Calculated properties

Within r²SCAN+SOC, the point defect As_N in AgHf2NZr (P2/m, monoclinic) (1/6 substitution) (remark: doubtful: it includes the strain energy of another functional's geometry) is found to have a substitution energy of 5.28 eV.

P substituting for As in YPdAs (P4/nmm) (1 in 8) was studied in LDA (remark: doubtful: it includes the strain energy of another functional's geometry), where its substitution energy equals -0.16 eV.

Within PET-OMat-S (machine-learned potential), Bi substituting for Sb (next to 2 Nb and 8 Ti) in Ti8Nb2CrSb5 (C2) (1 in 10) is found to have a substitution energy of 1.05 eV.

The point defect Hg_Au in AuPd2Zn (P4/mmm, tetragonal) (1/8 substitution) was studied in r2SCAN, where its substitution energy equals -0.26 eV.